crystal	space group	functional	remark	energy of mixing from SiO2 and GeO2 in the C2/c structure [meV/atom]
Si3GeO8	Cc	mBEEF	doubtful: it includes the strain energy of another functional's geometry	7.012
SiGe7O16	P1	CAM-B3LYP+SOC	doubtful: it includes the strain energy of another functional's geometry	2.508
Si2GeO6	Cc, No. 9	MACE-MPA-0 (machine-learned potential)	-	7.843